DFT results

| Crystal | System | Theory | Remark | Supercell magnetic moment per dopant atom [Bohr magnetons] | Local spin moment m_Ga [Bohr magnetons] | Magnetic moment on the ligands of Ga [Bohr magnetons] |
|---|---|---|---|---|---|---|
| ZnTe (F-43m) with Ga on 1.56% of the Zn sites (2.8×10²⁰ cm⁻³) | periodic array of neutral dopants, at the undoped r2SCAN+rVV10 lattice, no spin-orbit coupling | LAK on r²SCAN geometries | not checked against measurements | 1 | 0.27 | 0.39 |